DFT results

## CsRb3Ni2Bi4 (space group Amm2, no. 38)
PBEsol results
average volume per atom: 35 A^3/atom